Compound, Symmetry, System, Functional, Remark, Result
AgBi3O2(PO4)2, P1, interstitial Ag, HSE06 hybrid DFT, -, transition level above valence band (+1/0) 2.43 eV; transition level below conduction band (+1/0) 1.29 eV; transition level above valence band (0/-1) 2.48 eV; transition level below conduction band (0/-1) 1.24 eV
beta-gallia, C2/m, S_O-Sn_Ga pair, PBE0, S_O–Sn_Ga(+5) may not be converged, transition level above valence band (+5/+3) 1.16 eV
Rb2Te3, Pnma, "V_Te, 4c site (0.24, 0.25, 0.78)", DD-RSH-CAM, -, transition level above valence band (0/-2) 1.26 eV; transition level below conduction band (0/-2) 0.37 eV
Ca2Pt3O8, R-3m, La_Ca, HSE06 hybrid DFT, further charges may be stable, transition level above valence band (+1/0) 2.02 eV; transition level below conduction band (+1/0) 0.89 eV